Calculated properties

HSE06 on r²SCAN geometries run on reduced-density amorphous InGaZnO4 (ρ = 5.53 g cm⁻³), O atom (bonded to 2 In and 1 Ga; to 1 In, 1 Ga and 1 Zn without the defect; 2.45 Å from the defect) at interstitial H (charge +1; as a hydroxyl; nearest metals Zn at 2.6 Å, In at 2.7 Å, In at 2.8 Å, Ga at 3.2 Å and Ga at 3.2 Å) (remark: such values missed their lab check; a learned potential made the glass; includes a lasting rearrangement of the glass) finished: ¹⁷O quadrupole coupling C_Q (eQV_zz/h) = 6.39 MHz